DFT results

H_i in amorphous InGaZnO4 with a low mass density of 5.53 g/cm³, mean over sites / r²SCAN (remark: a learned potential made the glass; not checked against measurements; the RPA puts such levels lower in energy) / (+1/-1) transition level below the conduction band minimum (only hydride configurations counted for charge -1): -0.87 eV
gaseous IrCp(CO)(CNMe), name: carbonyl(cyclopentadienyl)(methyl isocyanide)iridium / B2GP-PLYP-D3(BJ)//ωB97X-D3(BJ) (remark: not checked against measurements) / vertical ionization energy: 6.82 eV / adiabatic ionization energy (AIE): 6.67 eV
gas-phase reaction SiCl2(C2H4) → SiCl2 + C2H4 / CCSD(T)//PBE0-D3(BJ) (remark: not checked against measurements) / BDE at 298 K: 93.2 kJ mol⁻¹
Ta-doped 2H-MoS2 (P63/mmc, 12.5% of Mo sites substituted, 2.3×10²¹ cm⁻³), bulk layered crystal, periodic array of neutral dopants, at the undoped r2SCAN+rVV10 lattice, no spin-orbit coupling / r²SCAN on r²SCAN+rVV10 geometries (remark: not checked against measurements) / energy of the conduction valley at K relative to the band edge (undoped host): 0.064 eV
Ru(chd)(CO)3 adsorbed on Al-terminated RuAl(100), chd: 1,3-cyclohexadiene / r²SCAN+rVV10//rev-vdW-DF2 (remark: the same calculation in rev-vdW-DF2 missed its lab check; an adsorbed state has a lower form, perhaps behind a barrier) / adsorption energy (negative values indicate binding): -1.18 eV / formation energy relative to Ru(s), CH4(g), H2O(g) and H2(g): 12.41 eV
amorphous HfO2 surface with an OH density of 6.7 nm⁻², reaction O-H* + Hf(OtBu)4 → O-Hf(OtBu)3* + tBuOH (Hf(OtBu)4 = tetrakis(tert-butoxo)hafnium) at a full inhibitor layer of trimethoxy(propyl)silane (bound by Si(nPr)(OMe)3 + H* → SiC5H13O2* + CH4O; 2.5 per nm²), less one molecule per cell,, 1.19 nm² cell / ωB97M-V//r²SCAN+rVV10 (remark: not checked against measurements; one patch of a glass that a learned potential made) / ΔE_rxn (separated reactants → adsorbed products): -0.88 eV / overall reaction energy, separated reactants to separated products: -0.06 eV
rhombohedral LAO (space group #167), interstitial H (H_i) diffusion, path: the lowest for long-range travel, charge +1 / r²SCAN (remark: an unconfirmed saddle; not checked against measurements) / migration energy: 0.22 eV
tetragonal (P42/nmc) phase of HfO2 doped with Sm on 12.5% of cation sites, with 3.12% of the O sites vacant for charge compensation, stress-free, one quasi-random Hf28Sm4O62 cell / HSE (remark: not checked against measurements; the tetragonal cell is distorted, and is tetragonal only on average; nearer to cubic than to tetragonal) / direction-averaged optical permittivity: 4.38
hydroxylated α-cristobalite SiO2(101) with 4.9 single silanols per nm², reaction O-H* + SiMe3(OMe) + H2O → O-SiMe3* + MeOH + H2O (first ligand exchange), 1.63 nm² cell / ωB97M-V//r²SCAN+rVV10 with a CCSD(T) cluster correction (remark: not checked against measurements) / ΔE_coads, both molecules before reaction, negative means bound: -1.50 eV / reaction energy ΔE, separated reactants → separated products: -0.43 eV / reaction energy from separated reactants to adsorbed products, before desorption: -1.48 eV / total desorption energy for the two gaseous byproducts: 1.05 eV
hydroxylated wurtzite ZnO(0001) (5.6 bridging OH nm⁻²), reaction O-H* + GaCl3 → O-GaCl2* + HCl (first ligand exchange), 1.08 nm² cell / r²SCAN+rVV10 (remark: the polar slab has an unscreened field) / ΔZPE_ads before reaction: 0.07 eV / zero-point energy correction to the reaction energy from the separated reactants to the separated products: -0.08 eV
ZrSiO4 (space group I41/amd), Hf on Zr's site, with the pure elements as reservoirs / r²SCAN with HSE06 band edges (remark: not checked against measurements) / defect formation energy E^f for a mid-gap Fermi level: -0.16 eV / thermodynamically stable charge state at EF = E_VBM + Eg/2: 0.00 e
W adatom on free-standing graphene with a divacancy having 4 edge C atoms substituted by N, where it lands / r²SCAN+rVV10 (remark: the spin state depends on the k-mesh) / Hirshfeld moment on W: 2.02 Bohr magnetons / spin moment of the whole cell (N↑ − N↓): 2 Bohr magnetons
Si(NH2)F2-NHSiH3 + HF reaction in water (Si–N bond breaking, silicon nitride cluster model), 3 further explicit waters, etchant at 1 mol/L, associative path / ωB97M-V/C-PCM//B3LYP-D4 (remark: this method missed its lab check; ωB97M-V's Si-N barriers are far below those from measured etch rates) / activation free energy at 25 °C (largest rise from the reactants or any earlier minimum): 42.8 kJ mol⁻¹ / base-10 logarithm of the per-bond Eyring rate in s⁻¹ at 25 °C and an etchant concentration of 1 mol L⁻¹: 5.3
otherwise clean 1 ML Ge/Si(001)-(2×1), reaction SiH2CH3* → SiH(CH3)* + H* (decomposition of an adsorbed fragment; the group's H moves to a surface Ge atom that is three or more bonds from its site, and its Si atom bonds to a surface Ge atom that is two bonds from its site) at the two atoms of one dimer (Ge-SiH2CH3 and Ge-H), 2.36 nm² cell / r²SCAN+rVV10 (remark: a state with two lone dangling bonds may have a lower, spin-polarized form) / ΔE_ZPE of the reaction: -0.01 eV
clean Cu(111), reaction [C4H8S]H* + RuO4 → [C4H8S]ORuO2(OH)* at a full inhibitor layer of butanethiol (bound by BuSH → C4H9S* + ½ H2; 6.1 per nm²), 1.48 nm² cell / optB88-vdW//r²SCAN+rVV10 (remark: not checked against measurements; an unconfirmed saddle; the adsorbed precursor is ionized, so this holds only at about one per cell) / surface reaction barrier starting from the adsorbed state: 1.32 eV
the gas-phase ion-pair formation e⁻ + CH3CF3 → CF3CH2⁺ (rearranged) + H⁻ + e⁻, parent molecule: 1,1,1-trifluoroethane / ωB97M-V//ωB97X-D3(BJ) (remark: not checked against measurements) / thermochemical threshold at 0 K: 12.60 eV